Simulation summary

Within r²SCAN+rVV10, Ba2Cl2Te (I4/mmm) is found to have a shear modulus of 10 GPa and a Young's modulus of 26 GPa.

Within r2SCAN meta-GGA, ordered Ba0.25Ca0.75O2 (P2/c) is found to have a shear modulus of 44 GPa and a Young's modulus of 113 GPa.

Ga3LaO7Sr (Cmm2) was studied in r2SCAN meta-GGA, where its shear modulus equals 47 GPa and its Young's modulus equals 123 GPa.

AlB4Mg (P6/mmm) was studied in r²SCAN+rVV10, where its shear modulus equals 144 GPa and its Young's modulus equals 341 GPa.

Within r2SCAN meta-GGA, AgNiO2 (silver nickel oxide) (Cm) is found to have a shear modulus of 35 GPa and a Young's modulus of 96 GPa.

Within r2SCAN meta-GGA, half-Heusler AsCoTi is found to have a shear modulus of 100 GPa and a Young's modulus of 253 GPa.

Within r2SCAN meta-GGA, Fe3Pd8 (C2/m) is found to have a shear modulus of 60 GPa and a Young's modulus of 163 GPa.

Ni3MnO4 (I4/mmm) was studied in r²SCAN+U, where its shear modulus equals 95 GPa and its Young's modulus equals 245 GPa.